formula & case & theory & remark & solute segregation energy at the fracture surface, lowest-energy site of both surfaces, relative to a substitutional site in bulk W (negative means attraction to the surface) [eV] \\
\hline
Cl at the Σ5 (310)[001] symmetric tilt grain boundary in bcc W & one solute atom per 0.79 nm² & r²SCAN & not checked against measurements & -7.91 \\